First-principles data

Calculations on Y5Co2Si (yttrium cobalt silicide) (space group I4/mcm) with r2SCAN yield an electronic DOS at the Fermi energy of 0.62 per eV per atom.
Calculations on Ba2PdSi (barium palladium silicide) (space group Amm2) with r2SCAN yield an electronic DOS at the Fermi energy of 0.46 per eV per atom.
With r2SCAN+U, we obtain for Sr4NiCoFe2O12 (space group Cm) an electronic DOS at the Fermi energy of 0.20 per eV per atom.
Calculations on ordered CaPd2Ga0.5Al1.5 (space group P-4m2) with r2SCAN yield an electronic DOS at the Fermi energy of 0.43 per eV per atom.
Calculations on Ca2IrPdSn4 (space group Amm2) with r2SCAN yield an electronic DOS at the Fermi energy of 0.37 per eV per atom.
Calculations on Eu5 I3 O10 Se2 (space group C2/m) with r2SCAN yield an electronic DOS at the Fermi energy of 0.55 per eV per atom.
With r2SCAN, we obtain for Dy3Ni6Ga2 intermetallic (space group Im-3m) an electronic DOS at the Fermi energy of 0.65 per eV per atom.
With r2SCAN, we obtain for Y3NiIn3Si2 (space group P-62m) an electronic DOS at the Fermi energy of 0.50 per eV per atom.
Calculations on BaMg2AgGa (space group I4mm) with r2SCAN yield an electronic DOS at the Fermi energy of 0.69 per eV per atom.
With r2SCAN, we obtain for Y2Ni2Cu3 intermetallic (space group C2/m) an electronic DOS at the Fermi energy of 0.52 per eV per atom.
With r2SCAN, we obtain for Ba6AuZn2N (barium gold zinc nitride) (space group P2_1/c) an electronic DOS at the Fermi energy of 0.56 per eV per atom.
With r2SCAN, we obtain for Zn6GaAl12 intermetallic (space group R-3) an electronic DOS at the Fermi energy of 0.33 per eV per atom.
With r2SCAN, we obtain for CaLu2 intermetallic (space group Fd-3m) an electronic DOS at the Fermi energy of 1.30 per eV per atom.
With r2SCAN, we obtain for MgCu6Ga6 intermetallic (space group Immm) an electronic DOS at the Fermi energy of 0.29 per eV per atom.
With r2SCAN, we obtain for PuRhHg intermetallic (space group Cmcm) an electronic DOS at the Fermi energy of 1.22 per eV per atom.
With r2SCAN, we obtain for LaScZn17 (space group R3m) an electronic DOS at the Fermi energy of 0.22 per eV per atom.